Calculations on In-site Ca (Ca_In) in indium sulfide InS [No. 58] (on 1 of 16 sublattice sites) with MACE-MPA-0 (machine-learned potential) (remark: doubtful: it relaxed to a cell whose proportions differ from the given one's by over 8%) yield a substitution energy E_sub of -1.6 eV.

Calculations on Cd substituting for Al in AlB2As3 [I-4m2] (1 in 9) with HSE06 (remark: doubtful: it includes the strain energy of another functional's geometry) yield a substitution energy E_sub of 1.7 eV.

With r2SCAN, we obtain for Al-site Sn (Sn_Al) in tantalum aluminum carbide Ta3Al2C [No. 213] (on 1 of 8 sublattice sites) (remark: doubtful) a substitution energy E_sub of 1.3 eV.

With AM05, we obtain for Zr-site Ti (Ti_Zr) in Zr3Au2Al intermetallic [No. 227] (on 1 of 12 sublattice sites) (remark: doubtful: it includes the strain energy of another functional's geometry) a substitution energy E_sub of 0.4 eV.

With LDA, we obtain for Se-site S (S_Se) (3-fold site) in a sheet of As2Se3 (on 1 of 27 sublattice sites) (remark: doubtful: it includes the strain energy of another functional's geometry) a substitution energy E_sub of -0.1 eV.

Calculations on La-site Lu (Lu_La) (8-fold site) in TaLaN2O [No. 26] (on 1 of 8 sublattice sites) with PBEsol yield a substitution energy E_sub of 0.5 eV.

Calculations on Ca-site Hf (Hf_Ca) in CaTiNbIr2 intermetallic [No. 119] (on 1 of 5 sublattice sites) with PBEsol yield a substitution energy E_sub of 0.7 eV.

With MS0, we obtain for Se-site I (I_Se) (site 1 of 3) in magnesium zirconium selenide MgZr4Se8 [No. 12] (on 1 of 16 sublattice sites) (remark: doubtful: it includes the strain energy of another functional's geometry) a substitution energy E_sub of 0.9 eV.